Calculated properties

r2SCAN+rVV10 predicts that CuAu(101) on ZnTiO3(0001) (ilmenite structure) has a metal–substrate distance of 1.91 Å. r2SCAN with hybrid band edges gives the GaN–amorphous Mg₂Nb₂O₇ interface (remark: a learned potential made the glass; this method failed a lab check: barrier for electrons) a conduction-band offset (insulator minus the semiconductor) of 1.04 eV. DFT (r2SCAN) predicts that the Te impurity in Cu has a SFE slope dγ_SF/dc of -9.820 mJ/m² per at.%, a stacking fault energy of the pure metal of 51.074 mJ/m² and a volume change per solute atom of 13.357 Å^3. r2SCAN+rVV10 with HSE06 band edges gives a vertical HfNBr/phosphorene heterostructure of monolayers (remark: this method failed a lab check: barrier for holes) a valence-band offset (bottom layer minus the top layer) of 1.612 eV.